Computed values

TASK gives cubic CoAgAl2 (#225) a calculated energy band gap of 0.00 eV.
DFT (PBEsol) gives the cubic MgAg2Cu(110) surface (#225) (8.9 Å film) a surface formation energy of 1.13 J/m².